Formula & Space group & Theory & Remark & Shortest O nearest-neighbour distance [angstrom] & Longest O–X distance (X = first-shell neighbor) [angstrom] \\
\hline
α-strontium metasilicate & C2/c & hybrid DFT (HSE06) & - & 1.589 & 1.671 \\
silica & C2 & DFT (r2SCAN) & - & 1.602 & 1.635 \\
Ca2O2Cl3 & C2/m & DFT (r2SCAN) & doubtful: two programs disagree under PBEsol & 1.343 & 1.343 \\
PbSnAu2Ag2O4 & C2 & DFT (r2SCAN) & - & 2.041 & 2.327 \\